the NbN/(AlN)_10/GaN heterostructure (ε = +0%, In position: channel plane 2) was studied in LDA (remark: planes in order from the GaN), where its sheet density equals 32.9 10¹²/cm², its least buckling of a nitride plane equals 0.54 Å, its depth of the electron gas equals 3.39 Å and its subband splitting equals 0.871 eV.
HfN on nitride planes Al·Al·Al·Al·Al·Al·Al·Al·Al·Al on GaN at −2% strain, Al in channel plane 6 was studied in PBE (remark: planes in order from the GaN), where its sheet density equals 28.2 10¹²/cm², its mean barrier height equals 1.23 eV, its least buckling of a nitride plane equals 0.60 Å, its depth of the electron gas equals 12.8 Å and its subband splitting equals 0.200 eV.
Within PBE, NbC on nitride planes Al·Al·Al·Al·Al·Al·Al·Al·Al·Al·Ga·Ga on GaN at +0.5% strain, In in channel plane 5 (remark: planes in order from the GaN) is found to have a sheet density of 15.7 10¹²/cm², a mean barrier height of 2.01 eV, a least buckling of a nitride plane of 0.57 Å, a depth of the electron gas of 9.97 Å and a subband splitting of 0.870 eV.
Sc/(AlN)_14/GaN (ε = −2.4%, In in channel layer 2) was studied in PBE (remark: planes in order from the GaN), where its sheet density equals 36.2 10¹²/cm², its mean barrier height equals 1.71 eV, its least buckling of a nitride plane equals 0.60 Å, its depth of the electron gas equals 3.75 Å and its subband splitting equals 1.10 eV.
Within LDA, TiN-gated GaN with a 9-monolayer nitride barrier (layer sequence 7×Al, 2×Ga) and In in channel monolayer 2 at strain ε = −1% (remark: planes in order from the GaN) is found to have a sheet density of 10.8 10¹²/cm², a mean barrier height of 2.01 eV, a least buckling of a nitride plane of 0.57 Å, a depth of the electron gas of 3.51 Å and a subband splitting of 0.921 eV.
TaC-gated AlN/GaN under +0% strain with a 12 ML barrier and In incorporated in channel monolayer 3 was studied in LDA (remark: planes in order from the GaN), where its sheet density equals 24.9 10¹²/cm², its mean barrier height equals 2.14 eV, its least buckling of a nitride plane equals 0.55 Å, its depth of the electron gas equals 5.44 Å and its subband splitting equals 0.972 eV.
Within LDA, the −1%-strained AlN/GaN heterojunction with a 14 ML barrier, a top contact of TiC and In incorporated in channel plane 2 (remark: planes in order from the GaN) is found to have a sheet density of 23.6 10¹²/cm², a mean barrier height of 2.32 eV, a least buckling of a nitride plane of 0.56 Å, a depth of the electron gas of 3.44 Å and a subband splitting of 0.953 eV.